Computed values

SnIn2NiO6 (R3, no. 146); r²SCAN+U; net magnetic moment μ: 0.00 μB/atom
ordered Ba0.25Sr0.75CoO3 (P1, no. 1); r²SCAN+U; net magnetic moment μ: 0.00 μB/atom
Ti4VP6O24 (R-3, no. 148); r²SCAN+U; net magnetic moment μ: 0.09 μB/atom
Pt2PdCo (P4/mmm, no. 123); DFT-r2SCAN; net magnetic moment μ: 0.77 μB/atom
In5Sc2La2Ca (P4/mbm, no. 127); DFT-r2SCAN; net magnetic moment μ: 0.12 μB/atom
NpKCsCl6 (P-31c, no. 163); r²SCAN+U; net magnetic moment μ: 0.33 μB/atom
PuNpRb2O6 (Fm-3m, no. 225); r²SCAN+U; net magnetic moment μ: 0.00 μB/atom
KCaPuCl6 (P-31c); r²SCAN+rVV10; net magnetic moment μ: 0.56 μB/atom
La2NiNpS5 (Cmc21); DFT-r2SCAN; net magnetic moment μ: 0.00 μB/atom
PuY2CeSe4 (P2/m, no. 10); DFT-r2SCAN; net magnetic moment μ: 0.89 μB/atom
CaCrRuP2 (I-4m2); DFT-r2SCAN; net magnetic moment μ: 0.53 μB/atom
OsLi2Br6 (P-31m, no. 162); r²SCAN+rVV10; net magnetic moment μ: 0.00 μB/atom
Pt3Cu3Se8 (R-3m, no. 166); DFT-r2SCAN; net magnetic moment μ: 0.00 μB/atom
CoAs2O4 (P42/m, no. 84); r²SCAN+U; net magnetic moment μ: 0.00 μB/atom
Mn2Ce3P2N3 (I4/mmm, no. 139); DFT-r2SCAN; net magnetic moment μ: 0.11 μB/atom
V5Ca3O12 (C2/c, no. 15); r²SCAN+U; net magnetic moment μ: 0.35 μB/atom
Mn3O5F (P-1); r²SCAN+U; net magnetic moment μ: 1.11 μB/atom
FeMnCl4 (C2/m, no. 12); r²SCAN+U+rVV10; net magnetic moment μ: 0.17 μB/atom
K3Pa2NpN6 (C2/m); DFT-r2SCAN; net magnetic moment μ: 0.00 μB/atom
Li2MnRuO6 (C2); r²SCAN+U; net magnetic moment μ: 0.00 μB/atom
Co3P4O16 (P21/c, no. 14); r²SCAN+U; net magnetic moment μ: 0.22 μB/atom
InIrRhTi (F-43m, no. 216); DFT-r2SCAN; net magnetic moment μ: 0.21 μB/atom
CeCr2IO8 (Cmmm); DFT-r2SCAN; net magnetic moment μ: 0.00 μB/atom
AgRb2F6 (I4/mmm, no. 139); DFT-r2SCAN; net magnetic moment μ: 0.00 μB/atom
Al2La3Si2 (C2/m, no. 12); DFT-r2SCAN; net magnetic moment μ: 0.00 μB/atom
NpCsSbO6 (Imma, no. 74); r²SCAN+U; net magnetic moment μ: 0.00 μB/atom
NpRb2F6 (Cmcm, no. 63); DFT-r2SCAN; net magnetic moment μ: 0.00 μB/atom
Na3LiCoTeO6 (C2); r²SCAN+U; net magnetic moment μ: 0.25 μB/atom
Ti6Bi7BaO24 (P1, no. 1); DFT-r2SCAN; net magnetic moment μ: 0.03 μB/atom
C13H8CuN4O6 (P-1); r²SCAN+rVV10; net magnetic moment μ: 0.03 μB/atom
Ga2Sr3SbO9 (P-3m1, no. 164); DFT-r2SCAN; net magnetic moment μ: 0.00 μB/atom
YbB12 (Fm-3m); DFT-r2SCAN; net magnetic moment μ: 0.00 μB/atom